DFT results

crystal; space group; functional; SOC-induced valence-band spin splitting [meV]; linear spin-splitting coefficient for holes [eV Å]; spin splitting of the conduction band [meV]; CB spin-splitting coefficient α [eV Å]
Li2Cd2O3; C2/m; r2SCAN+SOC; 0.00; 0.00; 0.00; 0.00